Calculated properties

| Compound | Space group | System | Method | Remark | Result |
|---|---|---|---|---|---|
| the gas-phase reaction Zr(OtBu)4 + NH3 → Zr(NH2)(OtBu)3 + tBuOH | - | - | transition-state theory on r2SCAN-D4//PBE0-D3(BJ) | not checked against measurements; the saddle lies below the separated products; the barrier from the reactants' complex may be much higher | log10 k_eff (s⁻¹) per molecule at 100 Pa co-reactant pressure and 300 °C -2.7; log10 k_eff (s⁻¹) per molecule at 100 Pa co-reactant pressure and 400 °C -2.3 |
| amorphous InGaZnO_x (In/Ga/Zn molar ratio 1/1/2) | - | Zn atom (neighbours O at 1.97, 1.98, 2.01 and 2.02 Å; nearest metal Zn at 2.89 Å; 5.1 Å from the defect) at an O vacancy with one H 2.2 Å away (charge 0; as H on metal; the missing O was bonded to 2 Ga and 1 Zn; the metals nearest to the vacant site are Ga at 1.9 Å, Zn at 2.5 Å, Ga at 2.7 Å, Zn at 3.1 Å and Zn at 3.2 Å) | HSE06 on r2SCAN geometries | a learned potential made the glass; this form is never the stable one in HSE06 | N_s↑ − N_s↓ in the atom's PAW sphere 0.004 electrons; p-projected spin density integrated over the atomic PAW sphere 0.003 electrons; spin-up minus spin-down d occupation in the atom's PAW sphere 0.001 electrons |
| MoSi₂ (molybdenum disilicide) | I4/mmm, tetragonal | free-standing 1.17 nm thick (001) film, slab of 9 atomic layers cleaved to leave Si 1.29 Å above the underlying Mo plane on each face, upper face carrying an ordered array of 9.7 N adatoms per nm² | RPBE on rescaled r2SCAN geometries | this method missed its lab check on elements' work functions | (Φ_top + Φ_bottom)/2 4.49 eV |
| trimethylsilylated α-cristobalite SiO₂(101) (2.4 OSiMe3/nm², 2.4 OH/nm²) | - | Hf atom (in a molecule with no bond to the surface; bonded to 4 N) of intact adsorbed Hf(NEt2)4, adsorption density 0.61 nm⁻² | HSE06 ΔSCF on r2SCAN+rVV10 geometries | its lab check passed, but had no case like this; one of several forms of this termination; its calibration, in a metal, may not carry over; less sure for a transition metal in a compound | Hf 4f7/2 binding energy (referenced to the vacuum level of the adsorbate-free surface, calibrated to one measured line) 19.44 eV |
| CdTe (cadmium telluride) | F-43m, cubic | under uniaxial strain perpendicular to (111), in-plane lattice parameters fixed | GGA-PBEsol | - | true stress in tension at 15% strain 6.40 GPa; true stress in tension at 15.8% strain 6.32 GPa; true stress in tension at 16.5% strain 6.16 GPa; true stress in tension at 18% strain 5.73 GPa |
| an extra Ge atom in amorphous Mo2C | - | relaxed from the largest voids, mean over sites | RPBE on r2SCAN geometries | not checked against measurements; a learned potential made the glass | insertion energy relative to bulk Ge 1.20 eV |
| reaction Ni(CH2CHCH2)(Cp)* → Ni(CH2CHCH2)* + (Cp)* on Ni-terminated δ-Ni2Si(100) (axes b < a < c) precovered with 4.8 I per nm² | - | periodic surface cell of 1.05 square nanometres | rev-vdW-DF2 | this method missed its lab check on clean surfaces' barriers; the layer rearranges into a higher form than its reference, and a lower one may exist; it binds differently on the clean surface | coverage-induced shift of the transition-state energy from its clean-surface value, both relative to the gas phase 3.05 eV |
| Ge (germanium) | Fd-3m, cubic | ordered alloy with Si on 1 of 16 Ge sites, electrically neutral R3m cell of Ge₁₅Si, tensile test along [111], fully relaxed apart from the imposed strain | r2SCAN meta-GGA | not checked against measurements; earlier instabilities weren't tested | tensile σ_ideal (first true-stress peak) 15.0 GPa; engineering strain at the peak of the tensile stress–strain curve 17.5 %; relative change in ideal tensile strength (ITS) compared with the undoped material 3.0 % |
| Cl in-diffusion at Si-terminated C54 TiSi₂(111) | - | axes a < b < c, 1.5 Cl atoms/nm², from its most stable site on the surface to that 2.15 to 4.3 Å deep | RPBE on rescaled rev-vdW-DF2 geometries | not checked against measurements; the clean surface is partly reconstructed; the saddle leads to a state with a displaced host atom | overall activation barrier E_a (not ZPE-corrected) 5.15 eV |
| InGaZnO₄ (IGZO) | - | recoiling O atom, Ga/Zn-ordered layered cell with b shortest and c longest, coordinated by 1 Ga and 3 In, 182-atom cell, 0 K, kick direction [-0.05 1 0.05], 39° off the closest bond direction, missing the O atom 3.3 Å downrange by 0.5 Å | r2SCAN molecular dynamics | - | peak displacement of the struck atom (11.9 eV recoil) 2.36 angstrom; peak displacement of the struck atom (14.3 eV recoil) 2.87 angstrom; peak displacement of the struck atom (17.2 eV recoil) 4.53 angstrom |
| Ag substituting for Rh at the Σ5 (310)[001] symmetric tilt grain boundary in CsCl-type RhAl | - | one solute atom per 0.84 nm² | r2SCAN meta-GGA | not checked against measurements | Rice-Wang change in work of separation per solute atom, solute at its most stable site on either fracture surface (negative if embrittling) -1.16 eV; solute-induced change in work of separation, with the solute at its most stable site on either fracture surface -0.22 J m⁻²; surface segregation energy from a substitutional site in bulk RhAl, solute at its most stable site on either fracture surface (negative if bound) -2.61 eV |
| a-InZnO (In:Zn = 5:1) | - | O atom (bonded to 3 In; 3.25 Å from the defect) at an O vacancy (charge 0; the missing O was bonded to 3 In; nearest metals In at 1.8 Å, In at 1.9 Å, In at 2.4 Å, Zn at 3.0 Å and In at 3.8 Å) | r2SCAN meta-GGA | such values missed their lab check; a learned potential made the glass | C_Q(¹⁷O) -4.87 MHz; quadrupolar asymmetry parameter η_Q 0.86 |
| clean NiSi(010) (Pnma setting, b the shortest axis) | - | F atom (bonded to S, and to Ni of the surface) of intact adsorbed SF4, adsorption density 0.89 nm⁻² | RPBE ΔSCF on r2SCAN+rVV10 geometries | its lab check passed, but had no case like this; the thin slab distorts; the surface is metastable, as it has a lower form; at best metastable, as a reacted form is lower | binding energy of the F 1s photoemission line (zero at the Fermi level, calibrated using one measured line) 683.83 eV |
| solid Hf(C5Me5)2H2 | - | hypothetical molecular crystal, packing as in the Zr analogue, space group P21212, 8 formula units per primitive cell | PBE0-D4//rev-vdW-DF2 | the same calculation in rev-vdW-DF2 missed its lab check on differences between like compounds | sublimation energy excluding zero-point and thermal contributions 100.6 kJ/mol; estimated sublimation enthalpy ΔH_sub at 298 K (static ΔE_sub − 2RT) 95.7 kJ/mol; dispersion component (D4) of the static energy of sublimation 114.6 kJ/mol |
| anatase TiO₂(001) hydroxylated to 4.7 terminal OH groups/nm² | - | surface Ti atom (bonded to 5 O, and to I of the adsorbate; 1.5 Å below the adsorbate-free surface's top heavy atom) beside reacted SiH2I2 (split into H2ISi (on O) and I (on Ti)), adsorption density 0.78 nm⁻² | HSE06 ΔSCF on r2SCAN+rVV10 geometries | its lab check passed, but had no case like this; the real surface's full reconstruction is left out; its calibration, in a metal, may not carry over; other products may be lower; less sure for a transition metal in a compound | Ti 2p3/2 binding energy (referenced to the vacuum level of the adsorbate-free surface, calibrated to one measured line) 463.30 eV |
| exchange reaction Zr(CH₃)₂Cl₂(g) + Al(CH₃)₃(g) → Zr(CH₃)₃Cl(g) + Al(CH₃)₂Cl(g) | - | - | r2SCAN-D4//ωB97X-D3(BJ) | not checked against measurements | enthalpy of reaction at 298 K 36.3 kJ/mol |